Computed values

Calculations on hexagonal Ga2 O3 (#194) with r2SCAN yield an electron effective mass in the ab plane of 0.25 m_e and a c-axis electron effective mass of 0.26 m_e. In experiments on Ga2 O3 (β, C2/m), the electron mass is 0.28 m_e and the electron mass is 0.28 m_e (single crystal, approximate). With r2SCAN+rVV10, we obtain for YCmSe3 (Cmcm) a me*[100] of 0.38 m_e, a c-axis electron effective mass of 0.79 m_e and a b-axis electron effective mass of 0.97 m_e. Calculations on orthorhombic Ag2 S4 Si1 Zn1 (#31) with r2SCAN yield a me*[100] of 0.23 m_e, a c-axis electron effective mass of 0.24 m_e and a b-axis electron effective mass of 0.25 m_e. With r2SCAN+rVV10, we obtain for tetragonal Al1 Br5 Cs2 Hg1 (#107) an electron effective mass in the ab plane of 1.4 m_e and a c-axis electron effective mass of 0.74 m_e. Calculations on orthorhombic Cu1 Pu1 Rb1 Te3 (#63) with r2SCAN+rVV10 yield a me*[100] of 3.5 m_e and a c-axis electron effective mass of 6.5 m_e. Calculations on rhombohedral C2 Ca1 O6 Rb2 (#166) with r2SCAN yield an electron effective mass in the ab plane of 0.72 m_e and a c-axis electron effective mass of 1.5 m_e. Calculations on orthorhombic S4 Y2 Zn1 (#62) with r2SCAN yield a b-axis electron effective mass of 0.38 m_e, a me*[100] of 1.2 m_e and a c-axis electron effective mass of 2.1 m_e. With r2SCAN, we obtain for monoclinic B5 Ca1 La1 O10 (#14) a b-axis electron effective mass of 28 m_e. With r2SCAN+rVV10, we obtain for triclinic C22H30O4S2Si2 (#2) an electron effective mass along a direction 25° from [1−1−1] of 4.5 m_e and an electron effective mass along a direction 11° from [101] of 17 m_e. Calculations on Li2YScSe4 (P2/m) with r2SCAN yield a b-axis electron effective mass of 0.53 m_e, a c-axis electron effective mass of 0.58 m_e and an effective electron mass along a* of 0.89 m_e. Calculations on NiAu2AlO6 (C2/c) with r2SCAN+U yield a b-axis electron effective mass of 2.8 m_e, an electron effective mass along a direction 30° from [101] of 3.2 m_e and an electron effective mass along a direction 6° from [10−1] of 4.8 m_e. With r2SCAN, we obtain for orthorhombic Cs2 O3 Pb1 (#63) a c-axis electron effective mass of 0.41 m_e, a me*[100] of 0.62 m_e and a b-axis electron effective mass of 0.69 m_e. Calculations on triclinic C18H26K2N2O4S4 (#2) with r2SCAN+rVV10 yield an electron effective mass along a direction 8° from [101] of 1.9 m_e, an electron effective mass along a direction 20° from [1−1−1] of 9.3 m_e and an electron effective mass along a direction 13° from [110] of 19 m_e. Calculations on hexagonal BaBr2 (P-62m) with r2SCAN+rVV10 yield an electron effective mass in the ab plane of 0.61 m_e and a c-axis electron effective mass of 0.50 m_e. With r2SCAN+rVV10, we obtain for orthorhombic Hg1 K1 Se3 Y1 (#63) a me*[100] of 0.22 m_e, a c-axis electron effective mass of 0.24 m_e and a b-axis electron effective mass of 0.36 m_e. Calculations on CaTeO4 (I41/a) with r2SCAN yield an electron effective mass in the ab plane of 0.48 m_e and a c-axis electron effective mass of 0.51 m_e.